Calculated properties

When tungsten-site tantalum (Ta_W) in Nb2WTiSi4 (Pmm2) (1 in 4) is calculated with r2SCAN+SOC (remark: doubtful: it includes the strain energy of another functional's geometry), the ΔE_sub is -0.68 eV. When boron-site gallium (Ga_B) in PdNi2B (Cmcm) (1 in 6) is calculated with r2SCAN+SOC (remark: doubtful: it includes the strain energy of another functional's geometry), the ΔE_sub is 0.65 eV.